| Compound | Case | Functional | Remark | IR intensity per cell summed over both in-plane directions [km/mol] |
|---|---|---|---|---|
| (101) surface of α-cristobalite SiO2 with 4.9 Q³ silanols/nm² | band of the rock of CH2 bonded to C and Zn (mixed with the rock of CH3 bonded to C; one mode per cell) at the reacting site after the step Hf-O-H* + ZnEt2 → Hf-O-ZnEt* + C2H6 (earlier: HfCl4 binds at O-H and loses Cl as HCl, then H2O replaces the grafted group's Cl with OH, releasing HCl (three times)), computational cell 1.6 nm² in area | DFT (PBEsol) | not checked against measurements; another conformer than in r2SCAN+rVV10; the product may have lower forms; rough, from few k-points | 27 |
| otherwise H-covered Si(110) | band of the antisymmetric Ge-H stretch of GeH3 bonded to Si (one mode per cell) at the reacting site after the step Ge2H6(g) → GeH3* + GeH3* (at two bonded surface atoms (bare Si and bare Ge)), 1.3 nm² cell | DFT (PBEsol) | not checked against measurements; the product may have lower forms; rough, from few k-points | 120 |